According to DFT (r2SCAN), Al5As3S3 in Pmm2 has a valence-band separation E_v1 − E_v2 of 0.23 eV.